Task: estimate the DFT (r2SCAN) result for tungsten (space group Pm-3n) (A15 structure, in shear on (001) along [010], other stresses relaxed).
Answer: volume change (at 21% shear strain) 1.1 %, volume change (at 24.5% shear strain) 1.5 %, volume change (at 28% shear strain) 1.9 %, volume change (at 31.5% shear strain) 2.3 %, volume change (at 35% shear strain) 2.8 % and volume change (at 38.5% shear strain) 3.3 %

Q: What does DFT (r2SCAN) give for zirconium mononitride (space group Fm-3m) (in tension along [211], other stresses relaxed)?
A: The volume change (at 15% tensile strain) is 7.8 %, the volume change (at 16% tensile strain) is 8.3 %, the volume change (at 17.5% tensile strain) is 9.2 % and the volume change (at 20% tensile strain) is 10.8 %.

Q: What does DFT (r2SCAN) give for PtAl2 (space group Fm-3m) (fluorite-type structure, under a constant hydrostatic tension of 2 GPa, in tension along [100], other stresses relaxed, stress and strain counted from the hydrostatic state) (remark: past the first instability in r2SCAN)?
A: The volume change (at 10% tensile strain) is 2.1 %, the volume change (at 12.5% tensile strain) is 2.5 %, the volume change (at 15% tensile strain) is 3.0 %, the volume change (at 17.5% tensile strain) is 3.5 %, the volume change (at 20% tensile strain) is 4.0 % and the volume change (at 22.5% tensile strain) is 4.7 %.

Task: estimate the DFT (r2SCAN) result for tantalum metal (space group Im-3m) (in tension along [111], other stresses relaxed) (remark: the structure may change to another form before the highest stress; past the first instability in r2SCAN).
Answer: volume change (at 20% tensile strain) 6.7 %